With r2SCAN ΔSCF on HSE06 geometries, we obtain for a Si atom (bonded to 1 F at 1.59 Å, 1 O at 1.64 Å and 2 Si at 2.33 to 2.37 Å; bonded to the added F; 0.8 Å into the Si from the interface) at a regular Si-Si bond with added 2 F (charge 0; 1.1 Å into the amorphous SiO2 from the interface) in a stack of SiO₂ film on the Si(001) substrate (remark: atoms' shifts narrowly missed their lab check; one small model of the interface; atoms move off their sites; the frozen core made Si's shifts 12% too large in test molecules) a core-level Si 2p binding-energy shift (relative to the mean line inside the Si without the defect) of 2.02 eV.